Simulation summary

## NiAs-type nickel bismuthide [P6₃/mmc], uniaxial strain ∥ [0001]: +1%
PET-OMAD-S (machine-learned potential) results
volume: 18.9 Å³/atom

## Pb2HfNbO6 [P4/mmm], -1.2% biaxial strain in the (110) plane
MACE-MPA-0 (machine-learned potential) results
volume: 14.0 Å³/atom

## low-temperature Mn₄Al₁₁, +3.6% biaxial strain parallel to (100), zero out-of-plane strain
LDA results
remark: doubtful
magnetic moment: 0.19 μB/atom

## Fe₂Ta₄S₅Se₅ [Cm], FM state
r²SCAN+rVV10 results
density of states within about 0.4 eV of the Fermi level: 0.338 states/eV per atom
spin polarisation near the Fermi level: -41.26 %
largest spin moment on one atom: 2.079 μB